Calculated properties

AuAgO8Br2 (R3m) by DFT (LDA) → volume per atom 23.8 Å^3/atom